ωB97M-V//r2SCAN+rVV10 gives SiMe3(NMe2) adsorbed on bare bixbyite Y2O3(111) (coverage 0.52 per nm², intact) (remark: not checked against measurements) an adsorption energy, negative when adsorption is favourable of -1.44 eV.

rev-vdW-DF2//r2SCAN+rVV10 predicts that Si(nPr)(OMe)3 adsorbed on amorphous SiO2 with 4.1 F per nm² (molecular adsorption, coverage 0.69 nm⁻²) (remark: not checked against measurements; one small patch, and a learned potential made the glass; the surface is metastable, as it has a lower form) has an adsorption energy, negative when adsorption is favourable of -0.70 eV.